Sc2LaAl9 (R-3m); PET-OMat-S (machine-learned potential); elastic constant C44: 40.15 GPa; Poisson's ratio (Hill average): 0.276; longitudinal speed of sound in a polycrystal: 6.350 km/s; transverse speed of sound in a polycrystal: 3.533 km/s; elastic Debye temperature: 438.7 K